Simulation summary

When the gas-phase reaction Ir(MeCp)(chd) + H2 → IrH(chd) + MeCpH (chd: 1,3-cyclohexadiene) is calculated with transition-state theory on PBE0-D3(BJ) (remark: not checked against measurements; the saddle lies below the separated products; oxidative addition wasn't searched), the log10 of the rate per molecule in s⁻¹ at a co-reactant partial pressure of 100 Pa and 200 °C is -16.1, the log10 of the rate per molecule in s⁻¹ at a co-reactant partial pressure of 100 Pa and 300 °C is -11.5 and the log10 of the rate per molecule in s⁻¹ at a co-reactant partial pressure of 100 Pa and 400 °C is -8.2.